Calculated properties

compound, symmetry, method, result
Ca2O3V, "Immm, no. 71", r²SCAN+U, hole mass (along a) 2.5 m_e; hole mass (along c) 9.6 m_e; hole mass (along b) 34 m_e
C5H5O3N, "P-1, no. 2", r²SCAN+rVV10, hole mass (at 14° from [1−10]) 2.3 m_e; hole mass (at 13° from [110]) 12 m_e; hole mass (at 8° from c) 23 m_e
Cu3Mo2O9, "Pnma, no. 62", r2SCAN, hole mass (along b) 6.9 m_e; hole mass (along a) 32 m_e
La3O21Ru3Sr8, "P1, no. 1", r2SCAN, hole mass (at 3° from b) 34 m_e
Br2Cu2IK, "P21/m, no. 11", r²SCAN+rVV10, hole mass (at 6° from c) 1.8 m_e; hole mass (along b) 3.9 m_e; hole mass (at 6° from the normal to the bc plane) 21 m_e
AcNiO6Ru, "P312, no. 149", r²SCAN+U, hole mass (in the ab plane) 16 m_e; hole mass (along c) 18 m_e
AsB2Ba2F18H3, "P63/mmc, no. 194", r2SCAN, hole mass (in the ab plane) 19 m_e
C10H15N3O8, "P1, no. 1", r²SCAN+rVV10, hole mass (at 7° from [1−10]) 3.4 m_e; hole mass (at 24° from [11−1]) 20 m_e
Pa2N3Cl, C2/m, r²SCAN+rVV10, hole mass (along b) 2.1 m_e; hole mass (at 13° from the normal to the ab plane) 3.5 m_e; hole mass (at 13° from a) 5.2 m_e
C22H14N8O14, "P-1, no. 2", r²SCAN+rVV10, hole mass (at 4° from b) 3.3 m_e; hole mass (at 8° from the normal to the bc plane) 16 m_e
MgTe, "P42/mnm, no. 136", r²SCAN+rVV10, hole mass (in the ab plane) 0.89 m_e; hole mass (along c) 1.7 m_e
Cl2CsKO8, "R-3m, no. 166", r2SCAN, hole mass (in the ab plane) 18 m_e; hole mass (along c) 15 m_e
C24H20O10S2, "P-1, no. 2", r²SCAN+rVV10, hole mass (along a) 13 m_e
BaSn2O3, C2/c, r2SCAN, hole mass (at 7° from c) 0.32 m_e; hole mass (along b) 2.1 m_e; hole mass (at 7° from the normal to the bc plane) 2.7 m_e
HI2Lu, "P63/mmc, no. 194", r²SCAN+rVV10, hole mass (in the ab plane) 1.3 m_e; hole mass (along c) 0.63 m_e
C7H5CuN5O3, "P-1, no. 2", r²SCAN+rVV10, hole mass (at 11° from b) 5.0 m_e; hole mass (at 12° from [101]) 14 m_e; hole mass (at 30° from the normal to the bc plane) 17 m_e
CeInS5Sr2, "Cmc21, no. 36", r²SCAN+rVV10, hole mass (along a) 19 m_e
MnO7Si2Sr2, "P-421m, no. 113", r²SCAN+U, hole mass (along c) 38 m_e
F7KTl2, "Cmmm, no. 65", r2SCAN, hole mass (along a) 3.7 m_e; hole mass (along b) 14 m_e; hole mass (along c) 16 m_e
Cl8In3MgNa3, "R-3m, no. 166", r²SCAN+rVV10, hole mass (in the ab plane) 4.3 m_e; hole mass (along c) 0.53 m_e
Ca2YGaTe5, Cmc21, r²SCAN+rVV10, hole mass (along b) 0.61 m_e; hole mass (along a) 1.2 m_e; hole mass (along c) 1.6 m_e
C12H11N5O6S, "P-1, no. 2", r²SCAN+rVV10, hole mass (at 12° from the normal to the ac plane) 3.4 m_e; hole mass (at 7° from a) 19 m_e
O2V, "C2/m, no. 12", r²SCAN+U, hole mass (at 21° from [101]) 2.0 m_e; hole mass (at 6° from [10−1]) 4.9 m_e; hole mass (along b) 5.9 m_e
GePoO4, I41/amd, r2SCAN, hole mass (in the ab plane) 0.54 m_e; hole mass (along c) 6.7 m_e